{"formula": "Pt5Sc6Ge", "sg": "P2/m", "xc": "r2SCAN meta-GGA", "modulus of elasticity in shear [GPa]": 33.4, "elastic modulus [GPa]": 92.6, "Poisson's ratio": 0.39, "calculated density [g/cm^3]": 10.2, "bulk modulus (K) [GPa]": 134, "universal anisotropy factor AU": 1.1}
{"formula": "SnPd2La", "sg": "Pnma", "xc": "r2SCAN meta-GGA", "unscreened Drude plasma frequency ħω_p [eV]": 2.04, "lowest bare plasma energy over all polarisations [eV]": 1.53, "lowest plasmon energy ħω_pl [eV]": 11.48, "−ε′/ε″ (633 nm)": 0.04, "solar absorptance of an opaque sample [%]": 46, "T_lum (film thickness 10 nm) [%]": 26}
{"formula": "SnTl4Te3", "sg": "I4/mcm", "xc": "r2SCAN+rVV10", "E_f [eV per atom]": -0.33}
{"formula": "NpCrRb2Se4", "sg": "P2/m", "xc": "HSE06 hybrid DFT", "calculated smallest valence-to-conduction band separation at the same k-point [eV]": 0.42}
{"formula": "AlAu3Zr2", "sg": "Fmmm", "xc": "r2SCAN meta-GGA", "resistivity–mean free path product along the worst axis [×10⁻¹⁶ Ω m²]": 32.5}
{"formula": "VPbNaO5", "sg": "C2/c", "xc": "r2SCAN meta-GGA", "number of electrons in occupied 6s states per Pb atom": 0.9, "occupied Pb 6s band centre relative to the VBM [eV]": -6.72, "number of electrons in occupied 6p states per Pb atom": 0.8, "occupied Pb 6p band centre relative to the VBM [eV]": -3.36, "number of electrons in occupied 3d states per V atom": 2.9, "occupied V 3d band centre relative to the VBM [eV]": -2.93}
{"formula": "Ba2MgAu4Ge3", "sg": "P-4m2", "xc": "r2SCAN meta-GGA", "optical reflectivity R at 450 nm [%]": 48, "optical reflectivity R at 550 nm [%]": 56, "optical reflectivity R at 633 nm [%]": 51, "optical reflectivity R at 650 nm [%]": 50}
{"formula": "Ti2CBr2", "sg": "R-3m", "xc": "r2SCAN+rVV10", "E_f [eV per atom]": -1.28}
{"formula": "WMnLa3O6S3", "sg": "P63/m", "xc": "r2SCAN meta-GGA", "separation of the two highest valence bands in the VBM spin channel [eV]": 0.01}
{"formula": "C10H20Cl2CuN4O10", "sg": "P-1", "xc": "r2SCAN+rVV10", "calculated smallest valence-to-conduction band separation at the same k-point [eV]": 2.01}
{"formula": "Zn6CuY", "sg": "R-3m", "xc": "r2SCAN meta-GGA", "atomic volume [Å³/atom]": 16.0}
{"formula": "SmSI", "sg": "R-3m", "xc": "r2SCAN+rVV10", "number of electrons in occupied 5d states per Sm atom": 1.8, "number of electrons in occupied 3p states per S atom": 4.7, "occupied S 3p band centre relative to the VBM [eV]": -2.05, "number of electrons in occupied 5p states per I atom": 5.3, "occupied I 5p band centre relative to the VBM [eV]": -1.66}
{"formula": "HfNi5P", "sg": "P4/mmm", "xc": "r2SCAN meta-GGA", "resistivity–mean free path product along the worst axis [×10⁻¹⁶ Ω m²]": 28.2}
{"formula": "Ba2CuFe2F14", "sg": "P-1", "xc": "r2SCAN+U", "average volume of barium atoms by Bader partitioning [Å³]": 23.7, "average volume of copper atoms by Bader partitioning [Å³]": 7.8, "average volume of iron atoms by Bader partitioning [Å³]": 6.9, "average volume of fluorine atoms by Bader partitioning [Å³]": 14.2}
{"formula": "BiPd5Mg4", "sg": "P4/mmm", "xc": "r2SCAN meta-GGA", "bare plasma frequency ωpl [eV]": 5.58, "rms Fermi velocity ⟨v_F²⟩^(1/2) [×10⁵ m/s]": 7.47, "interconnect figure of merit ρλ [×10⁻¹⁶ Ω m²]": 12.7, "minimum plasma energy ħω_p [eV]": 4.70, "maximum Drude plasma frequency [eV]": 5.98, "product of resistivity and electron mean free path along the most favourable axis [×10⁻¹⁶ Ω m²]": 10.9}
{"formula": "YMgRh2", "sg": "P4/mmm", "xc": "r2SCAN meta-GGA", "main component Vzz of the EFG tensor at Y [×10²¹ V/m²]": 2.58, "asymmetry parameter η of the Y EFG tensor": 0.00, "main component Vzz of the EFG tensor at Mg [×10²¹ V/m²]": -0.13, "asymmetry parameter η of the Mg EFG tensor": 0.00, "abs(CQ) for Mg [MHz]": 0.613, "highest nuclear quadrupole resonance frequency of magnesium [MHz]": 0.184}